| Crystal | Space group | Theory | Remark | E_mix (ref. SnO₂ and VO₂, both C2/m) [meV per atom] |
|---|---|---|---|---|
| V2SnO6 | Cm | MACE-MPA-0 (machine-learned potential) | doubtful: the cell and its end members may not have kept one structure | 20.06 |